We ran a learned potential, on a structure that the potential relaxed and DFT didn't on Cs4Cd3 in P63/m and found that its MLIP-relaxed volume (no DFT relaxation) is 65.05 Å^3/atom, its ΔEf with both energy and relaxation from an ML potential instead of DFT is 0.013 eV atom⁻¹ and its ML-potential decomposition energy (negative if stable, structure relaxed by the potential and not by DFT) is 46 meV per atom.
We ran a learned potential, on a structure that the potential relaxed and DFT didn't on Ba3ReN4F in I4/mcm and found that its MLIP-relaxed volume (no DFT relaxation) is 17.89 Å^3/atom, its ΔEf with both energy and relaxation from an ML potential instead of DFT is -1.433 eV atom⁻¹ and its ML-potential decomposition energy (negative if stable, structure relaxed by the potential and not by DFT) is -135 meV per atom.
We ran a learned potential, on a structure that the potential relaxed and DFT didn't on La2GeC in I-42d and found that its MLIP-relaxed volume (no DFT relaxation) is 23.51 Å^3/atom, its ΔEf with both energy and relaxation from an ML potential instead of DFT is -0.607 eV atom⁻¹ and its ML-potential decomposition energy (negative if stable, structure relaxed by the potential and not by DFT) is 36 meV per atom.
We ran a learned potential, on a structure that the potential relaxed and DFT didn't on Li5InB4 in Pmm2 and found that its MLIP-relaxed volume (no DFT relaxation) is 12.70 Å^3/atom, its ΔEf with both energy and relaxation from an ML potential instead of DFT is -0.189 eV atom⁻¹ and its ML-potential decomposition energy (negative if stable, structure relaxed by the potential and not by DFT) is 63 meV per atom.